Calculated properties

Formula, Space group, Functional, Result
rhombohedral Ca3Li2, R-3m, r2SCAN+rVV10, mass per unit volume 1.30 g/cm³; E_coh 1.96 eV atom⁻¹; DOS at E_F 0.897 per eV per atom
triclinic MnLi2KF6, P-1, r2SCAN+U, mass per unit volume 2.97 g/cm³; formation energy ΔE_cp relative to the most competing phases 62 meV per atom